Computed values

Formula & Space group & Case & Method & Remark & Result \\
\hline
monoclinic hafnium oxide & - & indium–fluorine defect pair ($\mathrm{In_{Hf}}$–$\mathrm{F_{i}}$) & DFT (r2SCAN) & In_Hf–F_i(0) can rearrange into a lower defect; the host may rearrange around In_Hf–F_i(0); In_Hf–F_i can rearrange into a lower defect & metastable acceptor ionization energy (0/−) 0.96 eV \\
hafnium silicate & I4$_{1}$/amd, #141 & fluorine–nitrogen defect pair (FO–NO) & DFT (r2SCAN) & - & metastable charge-state transition level (4+/3+) referenced to the VBM -0.71 eV; metastable acceptor ionization energy (0/−) 5.83 eV \\
alpha-quartz silica & P3$_{2}$21, #154 & gallium–nitrogen defect pair (GaSi–NO) & DFT (r2SCAN) & - & metastable charge-state transition level (2+/+) referenced to the VBM 0.03 eV \\
rutile GeO2 & P42/mnm & F on O's site next to N on O's site & PBE0 & F_O–N_O(+4) may not be converged & metastable charge-state transition level (5+/4+) referenced to the VBM 0.41 eV \\